Calculated properties

Within DFT-r2SCAN, YHfZr (space group P3m1) is found to have a density of states within about 0.2 eV of the Fermi energy of 1.498 states/eV per atom, a Fermi-surface average of vF of 2.797 10⁵ m/s, a Drude ħω_p (rms average over x, y and z) of 3.960 eV, a Drude ħω_p (ab-plane component) of 3.989 eV, a free-carrier plasma energy in the c direction of 3.900 eV and a product of resistivity and electron mean free path, averaged over directions of 10.80 10⁻¹⁶ Ω m².